Calculated properties

* aqueous Si(OSiH3)F2-OSiH3 + HF reaction (Si–O cleavage, SiO2 cluster model), 1 M etchant, 2 more waters treated explicitly, associative channel: LC-ωPBE-D3(BJ)/SMD//B3LYP-D4 (remark: this method missed its lab check; in ωB97M-V/SMD it lies below a neighboring minimum, so is no barrier from that side) Gibbs energy of the second transition state relative to the separated reactants (H transfer, 25 °C) 36.6 kJ/mol, Gibbs energy of the third transition state relative to the separated reactants (Si-O breaks, 25 °C) 46.4 kJ/mol
* Pb2ZrTiO6 (R3m), Ta_Zr, atoms exchanged with reservoirs of the pure elements: HSE06 (remark: a hybrid suits this metal reservoir poorly; not checked against measurements) formation energy with Fermi level in mid gap 0.72 eV, most stable charge with Fermi level in mid gap 1 e, formation energy with Fermi level at valence band top (charge +1) -1.24 eV